Simulation summary

According to DFT (PBEsol), a sheet of MoSSe (-0.75% uniaxial strain in its plane, at right angles to a shortest lattice vector) has an orientationally averaged effective hole mass (harmonic average) of 0.671 m0, a strain energy Es of 0.759 meV/atom and a uniaxial stress as force per unit width (positive for tension) of -0.944 N/m.
According to DFT (PBE), Al2ZnO4 spinel [Fd-3m] (remark: doubtful: the differences between the cells may be largely numerical noise or rounding) has a me* of 0.34 m0.